Calculated properties

1. a-InGaZnO4 obtained at a quenching rate of 3 K ps⁻¹, O atom (bonded to 4 In and 1 Zn; 2.56 Å from the defect) at an O vacancy holding one H (charge +1; as H on metal; the missing O was bonded to 2 In and 1 Ga; nearest metals Ga at 1.8 Å, In at 2.0 Å, In at 2.4 Å, Zn at 3.2 Å and Zn at 3.3 Å): r2SCAN (remark: not checked against measurements; a learned potential made the glass; without the cell's charged background, about 0.2 eV higher per unit of positive charge; with the core hole its sign may differ) initial-state chemical shift of the O 1s binding energy from its mean in the defect-free film 0.40 eV, change in the atom's initial-state O 1s binding energy on introducing the defect 0.37 eV
2. In-Ga-Zn oxide (amorphous, 10:1:1 metal atomic ratio), O atom (bonded to 2 In and 1 Ga; 3.78 Å from the defect) at an O vacancy holding two H (charge +2; as one H on metal and a hydroxyl; the missing O was bonded to 3 In and 1 Zn; nearest metals In at 1.9 Å, In at 2.3 Å, Zn at 2.6 Å, In at 2.8 Å and In at 3.4 Å): r2SCAN (remark: not checked against measurements; a learned potential made the glass; without the cell's charged background, about 0.2 eV higher per unit of positive charge; with the core hole its sign may differ) initial-state chemical shift of the O 1s binding energy from its mean in the defect-free film -0.05 eV, change in the atom's initial-state O 1s binding energy on introducing the defect -0.04 eV